## Co(CH3C(O)CC(CH3)O)(acac)2 adsorbed on Co/Si-terminated CoSi2(110), acac: acetylacetonate
rev-vdW-DF2 results
remark: some starts fell apart, so it may be short-lived
shortest bond from adsorbate Co to surface Si: 2.28 Å
shortest bond from adsorbate Co to surface Co: 2.62 Å
shortest bond from adsorbate C to surface Si: 1.94 Å
shortest bond from adsorbate O to surface Si: 1.74 Å
shortest bond from adsorbate C to surface Co: 2.15 Å
shortest bond from adsorbate O to surface Co: 1.98 Å